First-principles data

- amorphous InGaZnO4, O atom (bonded to 2 In and 2 Ga; 3.05 Å from the defect) at interstitial H (charge -1; as H on metal; nearest metals Ga at 1.6 Å, Zn at 2.9 Å, Ga at 3.2 Å, In at 3.2 Å and Ga at 3.3 Å): r2SCAN meta-GGA (remark: not checked against measurements; a learned potential made the glass; usually not the lowest form at this charge; without the cell's charged background, about 0.2 eV higher per unit of positive charge; with the core hole its sign may differ) O 1s binding energy shift in the initial-state approximation, relative to the O mean in the pristine film 0.33 eV, initial-state chemical shift of the O 1s XPS binding energy from the same atom's defect-free value -0.27 eV